- α-quartz SiO₂(101̄0) at 7.6 vicinal silanol groups/nm², etch step (*O)2SiF2 + HF(g) → (*O)SiF3 + *OH (HF breaking the Si-O back bond; once the site has reacted with 1 HF), computational cell spanning 1.31 nm² in the surface plane: transition-state theory on RPBE//r2SCAN+rVV10 (remark: r2SCAN+rVV10 missed its lab check on barriers) log10 of the rate of crossing the barrier in s⁻¹ (from the gas at 1 Torr, per free site, 250 °C) -9.6, log10 of the rate of crossing the barrier in s⁻¹ (from the gas at 1 Torr, per free site, 600 °C) -4.8, log10 of the rate constant of crossing the barrier in s⁻¹ (from the adsorbed state, 25 °C) -15.4, log10 of the rate constant of crossing the barrier in s⁻¹ (from the adsorbed state, 250 °C) -3.5, log10 of the rate constant of crossing the barrier in s⁻¹ (from the adsorbed state, 600 °C) 2.9
- H-covered Ge(110) with one adatom bound to each topmost Ge, etch step (*Ge)(*GeH)2GeH + NH3(g) → (*GeH)2GeH(NH2) + *GeH (NH3 breaking the Ge-Ge back bond), computational cell spanning 1.36 nm² in the surface plane: transition-state theory on HSE06-D3(BJ)//r2SCAN+rVV10 with a ωB97M-V cluster correction (remark: r2SCAN+rVV10 missed its lab check on barriers) log10 of the rate of crossing the barrier in s⁻¹ (from the gas at 1 Torr, per free site, 25 °C) -20.0, log10 of the rate of crossing the barrier in s⁻¹ (from the gas at 1 Torr, per free site, 250 °C) -10.4, log10 of the rate of crossing the barrier in s⁻¹ (from the gas at 1 Torr, per free site, 600 °C) -5.1, log10 of the rate constant of crossing the barrier in s⁻¹ (from the adsorbed state, 25 °C) -13.5
- H-covered Si(110) with one adatom bound to each topmost Si, etch step H2O2(g) → H2O (near the surface, with no covalent bond to it) + O (on the site's own Si and its neighbour Si), with the surface's Si-Si (the named bond) parted (the first reaction of H2O2 near the Si-Si chain bond of (*Si)(*SiH)Si(OH)2; once the site has reacted with 1 H2O), computational cell spanning 1.25 nm² in the surface plane: transition-state theory on RPBE//r2SCAN+rVV10 (remark: r2SCAN+rVV10 missed its lab check on barriers; another bond may react more easily) log10 of the rate of crossing the barrier in s⁻¹ (from the gas at 1 Torr, per free site, 25 °C) -9.2, log10 of the rate of crossing the barrier in s⁻¹ (from the gas at 1 Torr, per free site, 250 °C) -4.6, log10 of the rate of crossing the barrier in s⁻¹ (from the gas at 1 Torr, per free site, 600 °C) -1.9, log10 of the rate constant of crossing the barrier in s⁻¹ (from the adsorbed state, 25 °C) -0.1